Computed values

| Compound | Space group | Case | Theory | Remark | Principal ⁴⁵Sc hyperfine value (smallest in size) [MHz] | Principal ⁴⁵Sc hyperfine value (middle in size) [MHz] | Principal ⁴⁵Sc hyperfine value (largest in size) [MHz] | Core-polarization part of the isotropic ⁴⁵Sc hyperfine coupling [MHz] |
|---|---|---|---|---|---|---|---|---|
| bixbyite In2O3 | Ia-3 | Sc on In's site, charge +1, spin 1/2, on the In site with 6 O at a mean 2.19 Å, about C1 symmetry, nucleus: Sc with 6 O at 2.06 to 2.21 Å, part of the defect, 2.19 Å from the atom with the most spin | HSE06 | transition-metal guests' couplings missed their lab check | -15.8 | -16.7 | -17.8 | 1.56 |